- near-interfacial As DB site (backed by one In and two Ga) with chlorine added to it in the Al₂O₃/In₀.₅Ga₀.₅As(110) heterostructure, In₀.₅Ga₀.₅As side of interface 2, the lower (110) face of In₀.₅Ga₀.₅As against Al₂O₃, 1.0 Å in: HISS (remark: one site in one model; the site was built around H, so may be tight; a lower structure may be missing; the passivant also bonds to other atoms; a nearby site is lower; a lower state of another sort isn't counted; not checked against measurements) E_pass (vs. Cl₂ molecules, E_F at In₀.₅Ga₀.₅As midgap, exothermic if negative) 0.22 eV, HCl-based passivation reaction energy with 1/2 H₂ by-product (negative if exothermic), Fermi energy at mid-gap of In₀.₅Ga₀.₅As 1.24 eV